Calculated properties

formula; functional; remark; result
Pb (111) deposited on AlN (11−20) (wurtzite type); r2SCAN+rVV10; this method failed its lab check; "work of separation W_sep 0.65 J/m²; W_adh (upper limit 2 × metal surface energy) 0.65 J/m²; equilibrium wetting angle θeq 66 degrees"
CdF2 (110) (Fm-3m) on top of DyNiSb (110) (F-43m); r2SCAN+rVV10; -; "work of separation W_sep 2.04 J/m²; shortest interatomic distance across the interface 2.13 Å; interface dipole potential step ΔV -0.07 eV"